DFT results

Task: estimate the DFT-LDA result for cadmium incorporated on the lithium sublattice (CdLi) (site 2 of 5) in trigonal CuLi5Cl6 (P3m1, #156) (1-in-15 replacement) (remark: doubtful).
Answer: net spin moment of the cell 0.000 μB and largest spin moment on one atom 0.000 μB

Q: What does DFT (PBE) give for a neutral Ba vacancy in Ba2SnTiO6 (Amm2) (30-atom cell) (remark: doubtful: the moment doesn't fit the electron count, so bands are partly filled on this k-mesh)?
A: The net spin moment of the cell is 1.888 μB and the largest spin moment on one atom is 0.164 μB.

Q: What does DFT (PBEsol) give for aluminum incorporated on the silicon sublattice (AlSi) in cubic TiSiO4 (F-43m, #216) (1-in-4 replacement)?
A: The net spin moment of the cell is 0.980 μB and the largest spin moment on one atom is 0.083 μB.

Task: estimate the DFT (PBE) result for a neutral N interstitial in ScGaAlN3 (P3m1) (36-atom cell).
Answer: net spin moment of the cell 1 μB and largest spin moment on one atom 0.388 μB